First-principles data

formula	symmetry	method	isotropic shear modulus μ (Hill approximation) [GPa]	E_Hill [GPa]	stiffness matrix element C11 [GPa]	stiffness matrix element C12 [GPa]	stiffness matrix element C13 [GPa]
HfFr₂H₆	P3̄m1	r2SCAN	8.60	21.26	29.96	10.23	7.34